First-principles data

bare Ge(100), with buckled dimers (p(2×2)), N atom (bonded to 2 C and Si) of intact adsorbed SiH(NMe2)3, coverage 0.78 per nm²
functional: r²SCAN on r²SCAN+rVV10 geometries
ground-state Bader charge of N: -1.57 e
QTAIM charge of N in the presence of the core hole, including the hole's charge: -1.35 e
increase in the adsorbate's Bader electron population with the core hole (an overestimate of the charge transfer): 0.23

reaction AlH3(N(CH3)3)* → AlH3* + N(CH3)3* on Al-terminated γ-TiAl(110) precovered with 3.7 N(CH3)2 per nm², 1.37 nm² cell
functional: harmonic transition-state theory on rev-vdW-DF2
remark: this method missed its lab check on clean surfaces' barriers; the barrier may be far too high, as the path may not begin at the reactant's lowest pose; the layer rearranges into a higher form than its reference, and a lower one may exist; the barrier may be far too high, as the top wasn't joined to the reactant; no saddle, as the path falls straight to the products; may be too fast, as any rise to the separated fragments isn't counted
log10 of the reactive sticking probability at 300 °C, assuming no blocking by the layer: -0.1

1T-HfS₂ [P3̄m1], point defect Er(Hf), in the growth that favours it most, with chemical potentials relative to the elements of -5.71 eV for Er and -5.1 eV for Hf
functional: r²SCAN+rVV10 with HSE06 band edges
remark: the guest's 4f shell is frozen; not checked against measurements
energy of formation for net charge +1 with the electron chemical potential at the VBM: 2.07 eV
energy of formation for net charge -1 with the electron chemical potential at the VBM: 1.47 eV
formation energy for EF in the middle of the band gap: 0.54 eV

(Sc, P)-codoped t-Hf₀.₅Zr₀.₅O₂ (P42/nmc) with dopants on 6.25% and 6.25% of cation sites, respectively, stress-free, one quasi-random Hf14Zr14Sc2P2O64 cell
functional: PBEsol
remark: not checked against measurements; the tetragonal cell is distorted, and is tetragonal only on average; the cell is held, and may deform if free
mean electronic dielectric constant: 5.15

amorphous InZnO_x (In/Zn = 2/1), O atom (bonded to 3 In and 1 Zn at 1.91 to 2.64 Å), defect-free, quenched sample 6
functional: HSE06 on r²SCAN geometries
remark: such values missed their lab check; a learned potential made the glass
¹⁷O C_Q: 3.81 MHz

amorphous GaZnO_x (Ga/Zn = 1/2), O atom (bonded to 1 Ga and 3 Zn at 1.87 to 2.06 Å) (the lower in coupling of 2 such), defect-free, quenched sample 6
functional: r2SCAN
remark: such values missed their lab check; a learned potential made the glass
¹⁷O C_Q: -3.68 MHz
quadrupole asymmetry parameter η: 0.37

reaction 3 WOF4(g) + 1/2 chd(g) → W(s) + 2 WF6(g) + 3 CO(g) + 2 H2(g), chd: 1,3-cyclohexadiene
functional: ωB97M-V with measured sublimation enthalpies
remark: this method missed its lab check
enthalpy of reaction at 298 K: 3.71 eV

clean Al(111) single-crystal surface, ordered monolayer of the sulfonic acid C6H6O3S (R-SO3H → RSO3* + ½ H2, R = phenyl), 4.84 molecules per nm², 2 per cell
functional: BEEF-vdW on rev-vdW-DF2 geometries
remark: not checked against measurements; a thicker slab binds a little more weakly
reaction energy per molecule relative to the uncoated surface and gas-phase molecules (negative = favorable): -1.85 eV

amorphous Y2Si2O7, reaction Si-O + HF → Si-F + H-O of one molecule with one Si-O bond, at one 1.64 Å bond picked as typical, with the attacked Si bonded to 4 O, and the leaving O to 2 Si at an angle of 134° to the bond
functional: r²SCAN+rVV10
remark: a learned potential made the glass
ZPE(products) − ZPE(free reactant molecule) − ZPE(empty glass): 0.12 eV

amorphous InGaZnO4 with 6.9 OH per nm², band of the bend of OH bonded to Ga and In (the lower in wavenumber of 2 such; one mode per cell) at the reacting site before the step O-H* + O-MoO2Cl* → (O)2MoO2* + HCl (earlier: MoO2Cl2 binds at O-H and loses Cl as HCl), 1.2 nm² cell
functional: PBEsol
remark: not checked against measurements; one small patch, and a learned potential made the glass
integrated IR absorption intensity per cell, polarised along the surface normal: 2.9 km/mol

PtAl₂ [Fm3̄m], Ni diffusion by exchange with a vacancy, on Al's site, paired with a vacancy of Al
functional: PBEsol on r²SCAN geometries
remark: not checked against measurements
solute–vacancy binding enthalpy at 0 K (positive when the pair is bound): 0.29 eV

the reaction Ir(hfac)(CO)2(g) + 1/2 BH3(g) → Ir(s) + 1/2 BH2OC(CF3)(CHC(CF3)(O))(g) + 1/2 Hhfac(g) + 2 CO(g), Hhfac: hexafluoroacetylacetone (enol), hfac: hexafluoroacetylacetonate
functional: CCSD(T) with measured sublimation enthalpies
enthalpy of reaction at 298 K: 0.05 eV

unsupported (110) slab of rutile TiO₂ (space group P42/mnm) containing 6 cation layers, 2×1 cell, bare, doped with 2 Al for Ti and 1 O vacancy per 38 Å² cell, dopants in the second cation layer
functional: r²SCAN on r²SCAN+rVV10 geometries
remark: the same calculation in r2SCAN+rVV10 missed its lab check
energy of segregation from the centre of the film (negative if exothermic): 0.036 eV per Al

the reaction Cu(hfac)(cod)* → Cu(cyclo[CCH2CH2CHCHCH2CH2CH])(hfac)* + H* on Al-terminated θ-CuAl2(001) precovered with 1.6 hfac per nm², 1.83 nm² cell, cod: 1,5-cyclooctadiene, hfac: hexafluoroacetylacetonate
functional: RPBE//rev-vdW-DF2
remark: the surface itself rearranges; the layer rearranges into a higher form than its reference, and a lower one may exist; an adsorbed state may be short-lived; it may split as it lands; the barrier may be far too high, as the path may not begin at the reactant's lowest pose; the reactant is unbound in this method, so this means little
ETS − EIS, with the adsorbed reactant as initial state: 2.23 eV

polar Pca2₁ phase of Hf₀.₅Zr₀.₅O₂ with 12.5 cat.% La and F on 6.25% of anion sites, stress-free, one quasi-random Hf14Zr14La4O60F4 cell, single domain, axis 1 the long one and 3 along the polarization as counted from fluorite
functional: HSE06
remark: not checked against measurements
second-order elastic constant C44: 81 GPa
second-order elastic constant C55: 64 GPa
second-order elastic constant C66: 94 GPa

NiAl [Pm-3m], randomly placed In atoms on Al sites, 25.0 per 100 lattice sites, or 50% of the Al sites
functional: PBEsol
Fermi-level DOS per atom: 0.41 states/(eV atom)